First-principles data

OH-terminated amorphous HfO2 (6.7 OH nm⁻²), phenylphosphonic acid adsorbed, 1.19 nm² cell
functional: ωB97M-V//r2SCAN+rVV10
remark: not checked against measurements; one patch of a glass that a learned potential made
molecular adsorption energy (negative if bound): -2.06 eV

(CH3)3CN(a) → CH3C(CH3)CH3(a) + N(a) on the Si-terminated (112) face of the tetragonal polymorph of WSi2
functional: harmonic transition-state theory on rev-vdW-DF2
remark: this method missed its lab check on barriers; the saddle is mainly another motion than the bond's breaking
log10 of the forward rate constant in s⁻¹ (200 °C): -0.2
log10 of the forward rate constant in s⁻¹ (300 °C): 2.4
log10 of the forward rate constant in s⁻¹ (400 °C): 4.2
log10 of the backward rate constant in s⁻¹ (300 °C, per site at unit coverages): -4.4

aqueous conversion of [Hf(C2H4NO2)(OH)5]²⁻ (pentagonal bipyramidal, singlet, ligand bound by 1 amine N and 1 carboxyl O) to [Hf(C2H4NO2)(OH)5]²⁻ (octahedral, singlet, ligand bound by 1 amine N), ligand, in any protonation state: glycinate
functional: PBE0-D3(BJ)/SMD//B3LYP-D4 with no outer waters
remark: not checked against measurements
standard Gibbs energy change at 25 °C: 2.2 kJ/mol

the reaction CH2OH* → HCHO* + H* on Mo(110)
functional: harmonic transition-state theory on r2SCAN+rVV10//rev-vdW-DF2
remark: the same calculation in rev-vdW-DF2 missed its lab check on barriers
log10 of the forward rate constant in s⁻¹ (200 °C): 7.2
log10 of the forward rate constant in s⁻¹ (300 °C): 8.2
log10 of the forward rate constant in s⁻¹ (400 °C): 8.9
log10 of the backward rate constant in s⁻¹ (300 °C, per site at unit coverages): -4.2

nonpolar orthorhombic Pbcn polymorph of Hf0.5Zr0.5O2 at an Ce cation fraction of 6.25%, clamped to the polar phase's (111) plane at +2% biaxial strain, in its own lowest orientation, one quasi-random Hf15Zr15Ce2O64 cell
functional: DFT-r2SCAN
remark: not checked against measurements
shortest edge of the pseudocubic cell: 5.071 Å
middle edge of the pseudocubic cell: 5.240 Å
longest edge of the pseudocubic cell: 5.566 Å

the second transition state in the aqueous oxidation of the Si-Ge bond of Si(SiH3)2(OH)-GeH3 (a cluster model of SiGe) by H2O2, 3 further explicit waters, etchant at 1 mol/L, multistep oxidation; at this point: H transfer
functional: ωB97M-V/SMD//B3LYP-D4
Si-Ge Wiberg bond order (bond to the leaving group): 0.70
intrinsic atomic orbital charge on the central Si: 0.75 e
intrinsic atomic orbital charge on the leaving Ge: -0.03 e

low-density amorphous InGaZnO4 (5.24 g/cm³), O atom (bonded to 1 In, 1 Ga and 1 Zn; 3.29 Å from the defect) at an O vacancy holding one H (charge -1; as H on metal; the missing O was bonded to 1 Ga and 2 Zn; nearest metals Zn at 1.6 Å, Ga at 1.7 Å, Zn at 2.1 Å, Zn at 2.8 Å and Zn at 3.7 Å)
functional: DFT-r2SCAN
remark: not checked against measurements; a learned potential made the glass; it may ionize in a larger cell; metals trap two of the electrons, and in HSE06 such forms are almost never as stable as charge +1; without the cell's charged background, about 0.2 eV higher per unit of positive charge; with the core hole its sign may differ
initial-state O 1s binding-energy shift (relative to its element's mean in the defect-free film): -0.34 eV
initial-state O 1s binding-energy shift (relative to the same atom without the defect): -0.36 eV

adsorbed F atom on O-precovered Ir(111), O precoverage 7.8 × 10¹⁴ cm⁻², 1.03 nm² cell
functional: rev-vdW-DF2
shortest bond from adsorbate F to surface Ir: 1.96 Å

interstitial O in a non-crystalline In-Ga-Zn mixed oxide (In:Ga:Zn = 3:2:1 by moles of metal), at a site where it rests at charge 0 as a peroxide ion, with O bonded to In at 2.13 Å, and O bonded to In at 2.26 Å, In at 2.36 Å, In at 2.37 Å, Fermi level at the conduction band minimum, against ½O2
functional: HISS
remark: a learned potential made the glass; not checked against measurements, and a related check on crystals missed; one site in one model
formation energy (charge 0): 0.46 eV
formation energy (charge -2): -1.63 eV

thin melt-quenched SiOCH liner on bcc W(100), layer of 53 atoms per nm², mean of 2 samples, 161 Å² surface cell
functional: PBEsol + Boltzmann transport
remark: the same calculation in r2SCAN missed its lab check; a learned potential made the layer; the bare face reconstructs in this cell; a lower electronic state was found but not used
diffuseness 1 - p of electron scattering (share of drift momentum lost, 0 if specular): 0.805
added resistivity times thickness per surface of a thick film: 13.93 μΩ cm nm

fluorite-type cobalt disilicide (#225), Re_Co–v_Co, in the lowest form on its migration path
functional: DFT-PBEsol
remark: not checked against measurements
lowest principal value of the elastic dipole (positive if it expands the crystal): -1.8 eV
middle principal value of the elastic dipole (positive if it expands the crystal): 4.2 eV
highest principal value of the elastic dipole (positive if it expands the crystal): 7.8 eV

monoclinic zirconia, C_O–v_O, charge -1, spin 1/2, on the O site with 4 Zr at a mean 2.21 Å and the O site with 3 Zr at a mean 2.09 Å, about C1 symmetry, nucleus: Zr with 5 O at 2.07 to 2.32 Å and 1 C at 2.10 Å, 3.47 Å from the atom with the most spin
functional: DD-PBE0 on HSE06 geometries
remark: not checked against measurements
quadrupole coupling eQVzz/h of ⁹¹Zr: 44.7 MHz

a free-standing (112) film of 6 cation layers cut from anatase (I41/amd) TiO2, at +2% biaxial strain, bare
functional: r2SCAN+rVV10
remark: not checked against measurements
mean bond length in cation layer 1 (counted from the surface, mean of both faces): 1.857 Å
mean bond length in cation layer 2 (counted from the surface, mean of both faces): 1.947 Å
mean bond length in cation layer 3 (counted from the surface, mean of both faces): 1.954 Å

gaseous SnH2(PH3), name: dihydrido(phosphine)tin
functional: ωB97M-V without VV10//ωB97X-D3(BJ)
dipole moment: 3.41 D

reaction Rh(chd)* + O* → Rh(cyclo[CH2CHCHCHCHCH])* + OH* on Rh(211), chd: 1,3-cyclohexadiene
functional: r2SCAN+rVV10//rev-vdW-DF2
remark: this method puts whole depositions too far uphill; the slab's lower magnetic state isn't used
reaction energy (each species adsorbed separately): -0.69 eV

tantalum phosphide (#109), free-standing [110] nanowire (d = 0.65 nm), 10 atoms per repeat, as Ta5P5
functional: PBEsol on rescaled r2SCAN geometries
remark: not checked against measurements; partly reconstructed from the ideal cut
excess energy over the bulk crystal (0 K): 1.119 eV/atom
excess energy per nominal surface area (0 K): 1.88 J/m²